Compound; Case; Theory; Result
Al(C2H5)(acac) adsorbed on Al/Cu-terminated θ-CuAl2(101); acac: acetylacetonate; rev-vdW-DF2; "shortest Al-Cu distance (adsorbate Al, surface Cu) 2.41 Å; minimum Al-Al bond length between adsorbate and surface 2.96 Å; shortest C-Al distance (adsorbate C, surface Al) 2.11 Å; shortest O-Al distance (adsorbate O, surface Al) 1.92 Å; aluminum–carbon bond length in the adsorbate 1.96 Å; maximum C–C bond distance in the adsorbate 1.54 Å"
AlH3(N(CH3)3) adsorbed on Al/Cu-terminated η2-CuAl(001) (axes b < c < a); -; rev-vdW-DF2; "shortest Al-Cu distance (adsorbate Al, surface Cu) 2.49 Å; minimum Al-Al bond length between adsorbate and surface 2.65 Å; shortest H-Al distance (adsorbate H, surface Al) 1.73 Å; aluminum–nitrogen bond length in the adsorbate 2.08 Å; r_max(C–N), adsorbate-internal bonds 1.49 Å; r_max(Al–H), adsorbate-internal bonds 1.81 Å"